crystal	symmetry	case	method	result
In₂Ga₂S₃Se	Cm, monoclinic	-	SevenNet-0+D3(BJ) (machine-learned potential)	G_Hill 13.63 GPa; aggregate Young's modulus Y (VRH) 35.86 GPa; Poisson's ratio from the Hill-averaged bulk and shear moduli 0.315
NaBaAgSnS₄	I-4, tetragonal	-	r2SCAN	hole conductivity effective mass (directional harmonic mean) 1.074 m_e
La₂Ag₃AuSi₄	C222, orthorhombic	at 4.5 GPa	HSE12	electronic DOS in a window of about ±0.2 eV centered on the Fermi energy 0.178 states/eV per atom
D019 MoCo₃	P6₃/mmc, hexagonal	-	HSE12s	magnetic moment 2.21 Bohr magnetons per atom